DFT results

When Hf3PtS2Se6 (space group P2/m, No. 10) (under uniaxial strain of -0.5% in the [010] direction) is calculated with HSE06+D3, the theoretical band gap is 0.9 eV.